Calculated properties

crystal & symmetry & case & theory & remark & energy of formation [eV] \\
\hline
ordered Sb₂S₀.₅Se₁.₅Te & P1, #1 & point defect Se_Te× (site 2 of 2), pure-element reservoirs, 30-atom supercell & rev-vdW-DF2 & - & -0.18 \\
ordered In₀.₂₅Ga₀.₇₅Se₀.₅S₀.₅ & P3m1, #156 & point defect V_In×, pure-element reservoirs, 32-atom supercell & PBE+D3(BJ) & - & 2.51 \\
ordered Sc₀.₇₅In₀.₂₅N & Pmmm, #47 & point defect V_N× (site 3 of 3), pure-element reservoirs, 32-atom supercell & r²SCAN & - & 2.97 \\
TiPtSe4 & P-3m1 & neutral Ti vacancy, 36-atom cell, from the pure elements & PBE+D3(BJ) & - & 5.36 \\
B20 RuSi & - & point defect V_Si×, 32-atom supercell, Si-rich conditions & PBEsol & - & 3.25 \\
PbSnO₃ (lead tin oxide) & R3c, #161 & point defect Sn_Pb×, pure-element reservoirs, 30-atom supercell & MACE-MPA-0 (machine-learned potential) & - & 0.15 \\
TaMoS₄ (tantalum molybdenum sulfide) & P6̄m2, #187 & point defect V_S× (next to 3 Ta), pure-element reservoirs, 24-atom supercell & LDA & doubtful: it includes the strain energy of another functional's geometry & 3.06 \\
rocksalt MgS & - & point defect Oᵢ×, 32-atom supercell, Mg-rich conditions & SevenNet-0 (machine-learned potential) & - & -0.52 \\
orthorhombic PtSi & Pnma, #62 & point defect V_Pt×, 32-atom supercell, Si-rich conditions & r²SCAN & - & 0.44 \\
Al3N2As & Imm2 & neutral As vacancy, 30-atom cell, from the pure elements & PBE+D3(BJ) & doubtful: it includes the strain energy of another functional's geometry & 1.56 \\
stishovite (SiO₂) & - & point defect Hᵢ×, 24-atom supercell, O-rich conditions & MACE-MPA-0 (machine-learned potential) & - & 1.72 \\
Ta₃Al₅ intermetallic & P4/mmm, #123 & point defect V_Al× (next to 8 Al and 4 Ta), 32-atom supercell, Ta-rich conditions & PBEsol & - & 1.19 \\
stannite-type Cu₂ZnSnS₄ & - & point defect V_S×, pure-element reservoirs, 32-atom supercell & r²SCAN & doubtful: it includes the strain energy of another functional's geometry & 1.84 \\
CaN₂ (calcium nitride) & I4/mmm, #139 & point defect Hᵢ×, 24-atom supercell, N-rich conditions & r²SCAN & - & 0.84 \\
NbW₂SnS₈ (niobium tungsten tin sulfide) & P6̄m2, #187 & point defect V_S× (site 1 of 4), pure-element reservoirs, 36-atom supercell & rev-vdW-DF2 & - & 3.88 \\
Sb4Se3Te3 & P-1 & neutral Sb vacancy (site 2 of 2), 30-atom cell, from the pure elements & PBEsol & - & 1.50 \\